Q: What does GGA-PBEsol give for Si self-diffusion along the Σ9 (221)[1-10] symmetric tilt grain boundary in diamond-cubic Si (q = 0 e) (remark: not checked against measurements; not relaxed in its magnetic state; a lower path may exist)?
A: The V_Si migration barrier along [1$\bar{1}$0] is 0.27 eV and the V_Si migration barrier along [11$\bar{4}$] is 0.68 eV.